Simulation summary

HSE06 gives AlVSi7O18 (space group P1) a computed E_gap of 4.85 eV.
DD-r2SCANH with spin-orbit coupling predicts that tetragonal Ba3SiO5 (space group I4/mcm) has a computed E_gap of 6.24 eV.